NbNi$_{7}$ in Fm$\bar{3}$m, No. 225 | TM | E$_{form}$: -0.1 eV/atom
WMoCo8Al2 in P3m1 | PBEsol+DMFT | largest long-lived d-shell local moment in the paramagnetic state: 0.374 μB | maximum equal-time d-shell moment: 1.784 μB | QP mass enhancement: 1.486
InMg$_{4}$Pd$_{3}$ in P4/mmm, No. 123, -2.4% uniaxial strain along [001] | rSCAN | calculated VBM–CBM gap: 0.0 eV
InGa2Al2P5 in I-4m2, -1.5% biaxial strain in the (001) plane | HSE | calculated VBM–CBM gap: 2.1 eV